orthorhombic AuTlPo [#51] by r²SCAN+rVV10 => net magnetization 0.00 μB/atom
VTc4FeGe2 [P4/mmm] by DFT (PBE) => net magnetization 0.00 μB/atom
tetragonal ScPd2Be2 [#139] by DFT (PBEsol) => net magnetization 0.00 μB/atom
tetragonal Th(CN2)2 [#139] by r²SCAN+D4 => net magnetization 0.00 μB/atom
Heusler Ni2TaAl by r2SCAN meta-GGA => net magnetization 0.00 μB/atom
Sc(CN2)F [C2/m] by HSE06 hybrid DFT => net magnetization 0.00 μB/atom
monoclinic NaLi2H3 [#12] by r2SCAN meta-GGA => net magnetization 0.00 μB/atom
monoclinic K2Sc2Se3S [#11] by r²SCAN+rVV10 => net magnetization 0.00 μB/atom
hexagonal NaMgAs [#186] by r²SCAN+rVV10 => net magnetization 0.00 μB/atom
monoclinic KI3Br2 [#11] by r2SCAN meta-GGA => net magnetization 0.00 μB/atom
rhombohedral NaInI2 [#166] by r²SCAN+rVV10 => net magnetization 0.00 μB/atom
Chevrel phase InMo6Se8 by r2SCAN meta-GGA => net magnetization 0.00 μB/atom
tetragonal Ag2InGaS4 [#82] by r2SCAN meta-GGA => net magnetization 0.00 μB/atom
rhombohedral NaCaTa2N4 [#166] by r²SCAN+rVV10 => net magnetization 0.00 μB/atom
tetragonal BeIn2Se4 [#121] by r2SCAN meta-GGA => net magnetization 0.00 μB/atom
CsBiMo2O8 [P-3m1] by r2SCAN meta-GGA => net magnetization 0.00 μB/atom
tetragonal SrLaTa2N5 [#123] by DFT (PBEsol) => net magnetization 0.00 μB/atom
trigonal Ni2Si3 [#164] by r2SCAN meta-GGA => net magnetization 0.00 μB/atom
tetragonal Nb5Ge2B [#140] by r2SCAN meta-GGA => net magnetization 0.00 μB/atom
tetragonal BaPd4As4 [#87] by r2SCAN meta-GGA => net magnetization 0.00 μB/atom
cubic Li2PbGe [#225] by r²SCAN+rVV10 => net magnetization 0.00 μB/atom
hexagonal K2ZnSbCl [#194] by HSE06 hybrid DFT => net magnetization 0.00 μB/atom
orthorhombic CeIr [#63] by r2SCAN meta-GGA => net magnetization 0.00 μB/atom
tetragonal Ni2RhSb [#123] by DFT (PBE) => net magnetization 0.00 μB/atom
Tl2Bi [P-62m] by r2SCAN meta-GGA => net magnetization 0.00 μB/atom
orthorhombic Cs2PoSeS [#44] by r2SCAN meta-GGA => net magnetization 0.00 μB/atom
cubic NiZnSb [#216] by r2SCAN meta-GGA => net magnetization 0.00 μB/atom
Rb3NaGe4 [P-4m2] by r2SCAN meta-GGA => net magnetization 0.00 μB/atom
cubic Co3IrN [#221] by r2SCAN meta-GGA => net magnetization 1.29 μB/atom
hexagonal CaHg2 [#191] by r2SCAN meta-GGA => net magnetization 0.00 μB/atom
trigonal Ac2Hf3O9 [#165] by r2SCAN meta-GGA => net magnetization 0.00 μB/atom
monoclinic P5S [#6] by r2SCAN meta-GGA => net magnetization 0.00 μB/atom